First-principles data

the layered hexagonal polymorph of AlN with its layers kept planar (clamped to the wurtzite phase's (0001) plane at +3% biaxial strain) was studied in HSE06 on r2SCAN+rVV10 geometries (remark: not checked against measurements), where its film energy relative to the wurtzite-type film equals 211.9 meV per formula unit.
The W_i defect in B-Ta2O5 was studied in DD-RSH-CAM (remark: a lower state may be missing; a further charge may be stable; this method missed its lab check), where its upper limit of the stable charge-state range equals 6 e and its lowest stable charge state equals 0.00 e.